Crystal  System  Theory  Remark  Result
H-passivated Si(100)-2×1 surface made up of H–Si–Si–H dimers  band of the antisymmetric deformation of CH3 bonded to C (2 modes per cell) at the reacting site after the step Si-H* + Hf(NEtMe)4 → Si-NEtMe* + HfH(NEtMe)3, A_cell = 1.2 nm²  PBEsol  not checked against measurements; the product may have lower forms; rough, from few k-points  total in-plane IR intensity per cell (both components added) 1.3 km/mol
amorphous SiO2 with 4.1 OH per nm²  band of the wag of CH2 bonded to C and Si (one mode per cell) at the reacting site after the step O-H* + Si(nPr)Cl3 → O-Si(nPr)Cl2* + HCl, 1.5 nm² cell  rev-vdW-DF2  not checked against measurements; one small patch, and a learned potential made the glass; the product may have lower forms  surface-normal component of the infrared intensity per cell 8.8 km/mol